At the r2SCAN meta-GGA level, Mo2NdO7 (Pnma) shows an average volume per atom of 12.8 A^3/atom.

According to r2SCAN+rVV10, W2LaAs5 (P-1) has an average volume per atom of 19.7 A^3/atom.

According to r2SCAN+rVV10, Ru3S5F2 (R-3) has a ΔHf of -0.94 eV atom⁻¹.

At the r2SCAN+U level, NiLu2O4 (P-1) shows a density ρ of 8.95 g/cm³ and an energy relative to competing phases of 114 meV per atom.

At the r2SCAN meta-GGA level, SrTiO5Te (P-1) shows a magnetic moment of 0.00 μB/atom.

At the r2SCAN meta-GGA level, TiRhInO5 (P2_1/c) shows a ΔHf of -2.02 eV atom⁻¹.

At the r2SCAN meta-GGA level, FeScSi (Pnma) shows a K0 of 111 GPa.

At the r2SCAN meta-GGA level, CuTaLaSi (Pmma) shows a ΔHf of -0.44 eV atom⁻¹.

According to r2SCAN+U+rVV10, CoTa2O7 (P-1) has a maximum magnetic moment on an individual atom of 2.95 μ_B and a μ0M of 0.00 T.

At the a learned potential, on a structure that the potential relaxed and DFT didn't level, FeInWO6 (P321) shows a V_MLIP (MLIP-relaxed geometry, not DFT-relaxed) of 11.26 A^3/atom, a MLFF formation energy E_form of the MLFF-optimised structure without DFT re-optimisation of -1.947 eV atom⁻¹ and a MLP-predicted formation energy with respect to competing phases for a structure relaxed by the MLP only, without DFT of 59 meV per atom.

At the r2SCAN meta-GGA level, Pd2CoZr (Fm-3m) shows a theoretical band gap Eg of 0.00 eV.

According to r2SCAN+rVV10, Bi6O8S5 (P-1) (spin-unpolarized) has an average volume per atom of 17.6 A^3/atom.

At the r2SCAN meta-GGA level, the (105) surface of InHf2TaO8 (I-42m) shows a surface energy per unit area of 1.35 J/m^2.

According to derived from G0W0@HSE06, Cd12Na2S15 (P1) (start: HSE06) has an Eg(G0W0) − Eg(HSE06) of 0.69 eV.

According to r2SCAN meta-GGA, K3OsNb2O12B2 (Amm2) has a ΔHf of -2.41 eV atom⁻¹.

At the r2SCAN meta-GGA level, OsTlO3 (P6_3/mmc) shows a magnetic moment of 0.00 μB/atom.

At the r2SCAN+rVV10 level, MnCrAsF (R-3m) shows an average volume per atom of 15.6 A^3/atom.

According to r2SCAN meta-GGA, Hf2GeN4 (Fddd) has a magnetic moment of 0.00 μB/atom.

At the HSE06 hybrid DFT level, Mn2LiNaAs2 (P4/nmm) shows a theoretical band gap Eg of 1.48 eV.

According to r2SCAN+U, RuCoO3 (Pmn2_1) has an average volume per atom of 11.0 A^3/atom.

At the r2SCAN meta-GGA level, SiNF (Pca2_1) shows a density ρ of 2.82 g/cm³, an energy relative to competing phases of -28 meV per atom and a crystal binding energy relative to isolated atoms of 5.63 eV atom⁻¹.

At the r2SCAN+U+rVV10 level, infinite-layer SrCuO2 (P4/mmm) shows an average volume per atom of 13.1 A^3/atom.

At the r2SCAN+U level, MgMo3O6 (Pc) shows a shear modulus μ of 66 GPa and an elastic modulus (E) of 177 GPa.

According to r2SCAN meta-GGA, Pd5Ni3Te (C2/m) has a theoretical band gap Eg of 0.00 eV.